DFT results

Ge4Se3S [P-1], interstitial Mo, an ordered alloy by HSE06 (remark: a lower state may be missing; a further charge may be stable; this method missed its lab check) => highest stable charge 3 e, lowest stable charge -2 e
Mg3CdTe4 [P-43m], Bi on Te's site, an ordered alloy by DD-RSH-CAM (remark: this method missed its lab check) => highest stable charge 3 e, lowest stable charge -1 e
ferroelectric lithium tantalate, Cl interstitial defect by r2SCAN with HSE06 band edges (remark: a lower state may be missing; the guest may have taken a host atom's site; a further charge may be stable) => highest stable charge 5 e
ordered In0.5Al0.5P [No. 115], B interstitial defect by r2SCAN with HSE06 band edges (remark: a lower state may be missing; a further charge may be stable) => highest stable charge 3 e
gamma-indium monoselenide [No. 160], Li interstitial defect by r2SCAN+rVV10 with HSE06 band edges (remark: a lower state may be missing) => highest stable charge 1 e, lowest stable charge 0.00 e
GaAl3P4 [P-43m], S on P's site, an ordered alloy by DD-RSH-CAM (remark: a further charge may be stable; this method missed its lab check) => highest stable charge 1 e, lowest stable charge 0.00 e
ordered In0.25Al0.75As [No. 215], Nb substitutional on In, chemically ordered alloy by DD-RSH-CAM (remark: a charge may not be stable) => highest stable charge 2 e, lowest stable charge -1 e
ordered Ga0.75Al0.25P [No. 215], Rh substitutional on Al, chemically ordered alloy by r2SCAN with HSE06 band edges (remark: a charge may not be stable; a further charge may be stable) => highest stable charge 2 e, lowest stable charge -2 e
ordered Mg0.25Zn0.75Se [No. 215], Ti substitutional on Zn, chemically ordered alloy by HSE06 (remark: this method missed its lab check) => highest stable charge 2 e, lowest stable charge 0.00 e
sphalerite (zinc(II) sulfide), Te substitutional on S by DD-RSH-CAM => highest stable charge 1 e, lowest stable charge 0.00 e
ordered Ga0.5Al0.5Sb [No. 115], K interstitial defect, chemically ordered alloy by HSE06 (remark: a lower state may be missing; this method missed its lab check) => highest stable charge 1 e, lowest stable charge 0.00 e
rhombohedral lanthanum aluminum oxide, P interstitial defect by r2SCAN with HSE06 band edges (remark: a lower state may be missing) => highest stable charge 5 e, lowest stable charge -1 e
Dy2O3 [Ia-3], Cr on Dy's site, on the 8a site with 6 O neighbours at a mean 2.28 Å by r2SCAN with HSE06 band edges (remark: the carriers may be the host's own; a charge may not be stable; this method missed its lab check) => highest stable charge 3 e
molybdite (molybdic oxide), Br substitutional on O, at the 4c position, 1 × Mo at ⟨d⟩ = 1.67 Å by DD-RSH-CAM (remark: a lower state may be missing; the carriers may be the host's own; a further charge may be stable; this method missed its lab check) => highest stable charge 1 e
Zn2SnO4 (zinc orthostannate) [No. 91], Pd substitutional on Sn by DD-RSH-CAM (remark: the carriers may be the host's own; a charge may not be stable) => highest stable charge 2 e
ordered GeSe0.25S0.75 [No. 2], C interstitial defect, chemically ordered alloy by DD-RSH-CAM (remark: a lower state may be missing; a further charge may be stable; this method missed its lab check) => highest stable charge 2 e, lowest stable charge -2 e
Ta3N5 [Cmcm], Pt on Ta's site, on the 8f site with 6 N neighbours at a mean 2.09 Å by DD-RSH-CAM (remark: a further charge may be stable) => highest stable charge 3 e
ordered Ga0.875Al0.125As [No. 216], Sb substitutional on Al, chemically ordered alloy by HSE06 (remark: a further charge may be stable) => highest stable charge 2 e, lowest stable charge 0.00 e
rhombohedral barium titanium oxide, Ta substitutional on Ti by DD-RSH-CAM (remark: a further charge may be stable; this method missed its lab check) => highest stable charge 1 e, lowest stable charge 0.00 e
vacancy of Mo beside O on Te's site in free-standing monolayer 2H-MoTe2 by HSE06 (remark: a charge is only barely stable) => highest stable charge 1 e, lowest stable charge -2 e
ordered Mg0.5Zn0.5Se [No. 115], Ir substitutional on Zn, chemically ordered alloy by r2SCAN+rVV10 with HSE06 band edges => highest stable charge 2 e, lowest stable charge -1 e
zinc-blende boron phosphide, Au interstitial defect by r2SCAN with HSE06 band edges (remark: a lower state may be missing) => highest stable charge 1 e, lowest stable charge -1 e
InAl3P4 [P-43m], Bi on In's site, an ordered alloy by r2SCAN with HSE06 band edges => highest stable charge 2 e, lowest stable charge 0.00 e
rhombohedral bismuth(III) telluride, P interstitial defect by HSE06 (remark: a lower state may be missing; a further charge may be stable; this method missed its lab check) => highest stable charge 3 e, lowest stable charge -1 e
magnesium aluminum oxide spinel [No. 227], vanadium substitutional on Mg by DD-RSH-CAM (remark: this method missed its lab check) => highest stable charge 3 e, lowest stable charge -1 e
GeAsSe [Pnna], interstitial Pd by HSE06 (remark: a lower state may be missing; a further charge may be stable; this method missed its lab check) => highest stable charge 2 e, lowest stable charge 0.00 e
ceria (CeO2) [Fm-3m], Au on Ce's site by DD-RSH-CAM => highest stable charge 1 e
rutile GeO2 [P42/mnm], Sc on Ge's site by DD-RSH-CAM (remark: a further charge may be stable; this method missed its lab check) => highest stable charge 1 e, lowest stable charge -1 e
monoclinic arsenic(III) selenide, Pt interstitial defect by r2SCAN+rVV10 with HSE06 band edges (remark: a lower state may be missing; a further charge may be stable) => highest stable charge 2 e, lowest stable charge -2 e
polar orthorhombic zirconium oxide, Ce substitutional on Zr by DD-RSH-CAM (remark: a further charge may be stable; not checked against measurements) => highest stable charge 0.00 e
GaSb (gallium antimonide), Ru interstitial defect by r2SCAN+rVV10 with HSE06 band edges (remark: a lower state may be missing; a charge may not be stable; the guest may have taken a host atom's site) => highest stable charge 2 e
zircon-type hafnium orthosilicate, vanadium substitutional on Hf by DD-RSH-CAM (remark: this method missed its lab check) => highest stable charge 1 e